First-principles data

With r²SCAN on HSE06 geometries, we obtain for N in an interstitial position neighboring O in an interstitial position in diamond cubic Si (charge 0, spin 1/2, about Cs symmetry, nucleus: Si with 1 O at 1.64 Å, 1 N at 1.74 Å and 2 Si at 2.32 to 2.33 Å, 2.94 Å from the atom with the most spin) (remark: this charge is never the stable one) a Voronoi atomic spin population ρ of 0.014 electrons.